Simulation summary

crystal, symmetry, theory, remark, excess enthalpy over a mechanical mixture of Cmmm InBiO4 and Cmmm InPO4 [meV atom⁻¹]
In2BiPO8, Immm, RPA@r2SCAN, doubtful: the cell and its end members may not have kept one structure, 41.52